Calculations on MoMn2C (C2/c) with r2SCAN yield a density of 7.47 g/cm³, a cohesive energy of 4.92 eV/atom and a states at Fermi level of 0.652 per eV per atom. Calculations on Ta4PtC3 (P63/mmc) with PBEsol yield a density of 15.89 g/cm³, an energy above competing phases of 46 meV/atom and a states at Fermi level of 0.36 per eV per atom.